Calculated properties

Calculations on InSn4Te5 (R-3m) with r²SCAN+rVV10 yield a formation energy of -0.30 eV/atom.

Calculations on Mn2GeS4 (Pnma) with r2SCAN yield a computed least direct gap of 1.14 eV.